initially adsorbate-free GaAs(110) slab with Cl added at an areal density of 3.0 nm⁻², recoil ejection of As from the surface, kick along the outward normal to the As atom, which has 2 As-Ga and 1 As-As bonds to the surface and lies 0.50 Å below the highest atom, 1.35 nm² cell at 0 K
functional: r2SCAN
mean length of its As-Ga bonds to the surface (before the kick): 2.58 Å
length of its As-As bond to the surface (before the kick): 2.51 Å
Bader charge of the kicked As (before the kick): -0.25 e
mean Bader charge of the As bonded to it (before the kick): -0.53 e
mean Bader charge of the Ga bonded to it (before the kick): 0.72 e